According to vdW-DF2, pyridine molecule adsorbed on bare Ir(111) (molecular adsorbate, areal density 0.98 nm⁻²) has a shortest adsorbate–surface C–Ir distance of 2.28 Å.